Computed values

We ran r2SCAN+U on FeAsO4 (space group I41md) and found that its theoretical density is 5.47 g/cm^3. When FeAsO4 (monoclinic, P21/c) is measured, the density is 4.32 g/cm³ (single crystal, specific gravity).
When Bi2Nb (space group C2/m) is calculated with r2SCAN, the theoretical density is 11.11 g/cm^3, the E_coh is 3.63 eV atom⁻¹ and the density of states at the Fermi level is 0.18 per eV per atom.
We ran r2SCAN on Al3Ga2ZnTa2 (space group P-4m2) and found that its theoretical density is 8.71 g/cm^3, its E_coh is 4.49 eV atom⁻¹ and its density of states at the Fermi level is 0.23 per eV per atom.
When LiBaPO4 (space group I-4) is calculated with r2SCAN, the theoretical density is 3.94 g/cm^3, the decomposition energy ΔEd (compound minus competing phases) is 26 meV/atom and the E_coh is 5.53 eV atom⁻¹.
We ran r2SCAN+D4 on P3N3Br3F3 (space group Cmc21) and found that its theoretical density is 2.97 g/cm^3 and its decomposition energy ΔEd (compound minus competing phases) is 27 meV/atom.
We ran r2SCAN+U on Co3MgNa2O8 (space group C2/m) and found that its theoretical density is 4.05 g/cm^3 and its decomposition energy ΔEd (compound minus competing phases) is 49 meV/atom.
We ran PBE on Zr2Bi (space group C2/m) and found that its theoretical density is 9.01 g/cm^3, its decomposition energy ΔEd (compound minus competing phases) is -10 meV/atom, its E_coh is 5.31 eV atom⁻¹ and its density of states at the Fermi level is 0.87 per eV per atom.
We ran r2SCAN+U on NiCaO2Cl (space group Cmcm) and found that its theoretical density is 3.45 g/cm^3.
When ReO2 (rhenium(IV) oxide) (space group P21/c) (no spin) is calculated with r2SCAN, the theoretical density is 11.53 g/cm^3, the E_coh is 5.96 eV atom⁻¹ and the density of states at the Fermi level is 0.397 per eV per atom. Measurements on ReO2 (orthorhombic, Pbcn) find a density of 11.4 g/cm³ (298 K).
When Be2Ti2ZrB2 (space group Cmmm) is calculated with r2SCAN, the theoretical density is 4.56 g/cm^3, the decomposition energy ΔEd (compound minus competing phases) is 7 meV/atom, the E_coh is 5.60 eV atom⁻¹ and the density of states at the Fermi level is 0.33 per eV per atom.
We ran r2SCAN on Os3RuTi2Ge2 (space group Pn-3m) and found that its theoretical density is 13.53 g/cm^3, its decomposition energy ΔEd (compound minus competing phases) is 0 meV/atom, its E_coh is 6.49 eV atom⁻¹ and its density of states at the Fermi level is 0.01 per eV per atom.
We ran r2SCAN+rVV10 on NbTe2Br6 (space group P-1) and found that its theoretical density is 4.51 g/cm^3, its decomposition energy ΔEd (compound minus competing phases) is 26 meV/atom and its E_coh is 3.00 eV atom⁻¹.